Simulation summary

| Crystal | Space group | Case | Theory | Remark | Result | observed |
|---|---|---|---|---|---|---|
| SrAgZn2In | C2 | - | HSE06 | - | density of electronic states g(E) within roughly 0.4 eV on either side of the Fermi level 0.442 states/eV per atom | - |
| Al8AsP3Sb4 | R-3m | - | LAK | doubtful: it includes the strain energy of another functional's geometry | enthalpy of mixing ΔH_mix from the R-3m end members Al2AsSb and Al2PSb 3.647 meV per atom | - |
| SnS2 | I4_1/amd | beryllium-for-tin substitution (Be_Sn), 1-in-8 replacement | PBEsol | - | lattice parameter c 10.01 angstrom; average of the 6 shortest interatomic distances from the doping site 2.412 angstrom; volume change per atom -0.586 % | - |
| Ba2AuP | Fm-3m | (110) surface, 16.5 Å film | HSE03 | - | ionisation energy 3.12 eV | - |
| Heusler MnCo2Sn | - | - | r2SCAN | - | density of electronic states g(E) within roughly 0.4 eV on either side of the Fermi level 0.474 states/eV per atom; spin polarisation of the electronic states near the Fermi level 15.63 %; highest spin moment of any atom 3.285 μ_B | ordered moment = 3.6 μB (L2_1, for Mn) |
| Nb4WSi3 | I4/mcm | (101) surface, 4.5 Å film | r2SCAN | - | surface energy σ 2.36 J m⁻² | - |
| LuWO4 | P2/c | (010) surface, 11.0 Å film | HSE06 | doubtful | EA 3.25 eV | - |
| K2MnCl6 | Fm-3m | - | N12 | - | highest spin moment of any atom 2.733 μ_B | - |
| V4Cr | R-3m | (10-11) facet, 3.4-Å-thick slab | LDA | doubtful: it includes the strain energy of another functional's geometry | surface energy σ 3.19 J m⁻² | - |
| YZrGe | P4/nmm | (100) facet, 16.5-Å-thick slab | HSE06 | - | density of electronic states g(E) within roughly 0.2 eV on either side of the Fermi level 0.670 states/eV per atom | - |
| Nb4Pt | C2/m | (100) surface, 13.2 Å film | SOGGA | doubtful: it includes the strain energy of another functional's geometry | surface energy σ 3.49 J m⁻² | - |
| Cs2Te3 | Immm | (100) surface, 8.8 Å film | HSEsol | - | computed band gap Eg 1.23 eV | - |
| NiAs-type TiSe | - | sodium-for-titanium substitution (Na_Ti), 1-in-18 replacement | HSE06 | doubtful: it includes the strain energy of another functional's geometry | substitution energy E_sub 0.89 eV | - |
| ZrTiN | C2/m | (010) facet, 6.3-Å-thick slab | r2SCAN | - | density of electronic states g(E) within roughly 0.2 eV on either side of the Fermi level 0.844 states/eV per atom | - |
| Cd2HgO3 | R-3m | - | vdW-DF2 | - | density of electronic states g(E) within roughly 0.2 eV on either side of the Fermi level 0.274 states/eV per atom | - |
| Cu2GeSeTe2 | Imm2 | (100) facet, 8.5-Å-thick slab | r2SCAN | doubtful | density of electronic states g(E) within roughly 0.2 eV on either side of the Fermi level 0.350 states/eV per atom | - |
| Zr2Ti2Se5Te3 | P1 | neutral zirconium vacancy defect (Vac_Zr) (next to 4 Se and 2 Te), 36 atoms per supercell, pure elements as reference | HSE06+D3(BJ) | doubtful: it includes the strain energy of another functional's geometry | E_f 6.17 eV | - |
| ScTi7In2C4P2 | P3m1 | middle pair | r2SCAN | doubtful: the cell, or its vacuum, may be too small for this result | pair interaction energy (negative = attractive) 0.301 eV | - |
| Ag2HgSiSe3Te | Cm | (010) surface, 4.2 Å film | r2SCAN | - | EA 3.98 eV | - |
| RuPtNiAl3 | P4mm | zinc-for-platinum substitution (Zn_Pt), 1-in-4 replacement | PBEsol | - | substitution energy E_sub 1.95 eV | - |
| FeCo9 | P-6m2 | nickel-for-cobalt substitution (Ni_Co) (site 5 of 5), 11.1% Ni doping | r2SCAN | doubtful: the cells may differ in a second way, such as a distortion that only some of them made, so their differences needn't come from the stated change | density of electronic states g(E) within roughly 0.4 eV on either side of the Fermi level 0.715 states/eV per atom; spin polarisation of the electronic states near the Fermi level -64.20 % | - |
| InGaSb2 | P4/mmm | - | r2SCAN | - | crystal density 6.809 g/cm^3; mean nearest-neighbour distance 2.964 angstrom; average nearest-neighbor distance around In (CN = 6) 2.966 angstrom; average nearest-neighbor distance around Ga (CN = 6) 2.966 angstrom | - |
| TaNb4Si3 | I4/mcm | - | PET-OMat-S (machine-learned potential) | - | formation enthalpy -0.63 eV atom⁻¹ | - |
| La6Ge2Te3S | P-1 | neutral La interstitial, 36-atom cell | PBEsol | - | density of electronic states g(E) within roughly 0.4 eV on either side of the Fermi level 0.467 states/eV per atom | - |
| In2Ga4P5As | P3m1 | - | revPBE0 | - | computed maximum bandgap in the neighbourhood of the Fermi energy 2.335 eV; computed E_LUMO − E_HOMO 2.335 eV | - |
| Nb2Co7 | C2/m | (001) facet, 5.8-Å-thick slab | r2SCAN | - | density of electronic states g(E) within roughly 0.2 eV on either side of the Fermi level 1.250 states/eV per atom; spin polarisation of the electronic states near the Fermi level -51.89 %; highest spin moment of any atom 1.820 μ_B | - |
| Sr2ZnNSb | P2_1/m | neutral antimony vacancy defect (Vac_Sb), supercell of 30 atoms | r2SCAN | - | total spin moment ms of the cell 0.989 μ_B; highest spin moment of any atom 0.016 μ_B | - |
| Ta2Se | P4/nmm | - | OFR2 | - | density of electronic states g(E) within roughly 0.4 eV on either side of the Fermi level 0.591 states/eV per atom | - |
| RbCaVCl6 | P312 | neutral chlorine self-interstitial (Cl_i), supercell of 27 atoms | TM | - | total spin moment ms of the cell 5 μ_B; highest spin moment of any atom 1.574 μ_B | - |
| MnFe2CoPt2 | P4mm | (110) surface, 3.7 Å film | PBEsol | - | mean nearest-neighbour distance 2.475 angstrom; vertical distance between the film's topmost and bottommost nuclei 2.064 angstrom; smallest interatomic separation 2.362 angstrom | - |
| Cd3SSe2 | Cc | (010) facet, 12.7-Å-thick slab | r2SCAN | - | surface energy σ 0.41 J m⁻² | - |
| Al6C3N2 | R-3m | vanadium-for-aluminum substitution (next to 1 N), 1-in-24 replacement | r2SCAN | - | length of lattice vector a 3.261 angstrom; lattice parameter c 40.21 angstrom; mean nearest-neighbor distance dNN of the dopant site 1.861 angstrom; volume change per atom 0.183 % | - |